1. rubidium lithium molybdate (No. 9), Na dopant on a Li site (Na(Li)), 1 in 4: vdW-DF3-opt2 (remark: doubtful: it includes the strain energy of another functional's geometry) substitution energy 0.88 eV
2. Sc2RuZn4 (P4/nmm), (100) surface, 10.0 Å film: HSE06 hybrid DFT theoretical energy gap 0.00 eV
3. BaRh6Ge4 (No. 187), neutral Ge interstitial (Ge(i)), 33-atom cell, from the pure elements: r2SCAN+SOC (remark: doubtful: it includes the strain energy of another functional's geometry) formation enthalpy 3.32 eV
4. ζ-niobium pentoxide, Lu dopant on a Nb site (Lu(Nb)), 1 in 8: DFT (PBEsol) substitution energy 3.07 eV
5. (010) TiSnSb surface (No. 70), 12.1 Å film: r2SCAN meta-GGA nearest-neighbor distance averaged over all atoms 2.829 angstrom, z_max − z_min of the slab's atomic positions 10.85 angstrom, shortest interatomic distance 2.718 angstrom
6. Sr2Ca4La (No. 156), neutral Ca vacancy defect (v(Ca)) (next to 6 Ca and 6 Sr), 28-atom cell: r2SCAN meta-GGA near-Fermi-level density of states (DOS, window half-width ≈ 0.4 eV) 1.337 states/eV per atom
7. SrPdGa2 (No. 166): r2SCAN meta-GGA unit-cell parameter a 4.328 angstrom, unit-cell parameter c 16.71 angstrom, calculated density 6.129 g cm⁻³, nearest-neighbor distance averaged over all atoms 2.757 angstrom, shortest interatomic distance 2.570 angstrom
8. (100) Y2ZrP3 surface (No. 139), 5.8 Å film: HSE06 hybrid DFT (remark: doubtful: it includes the strain energy of another functional's geometry) specific surface energy 1.64 J/m^2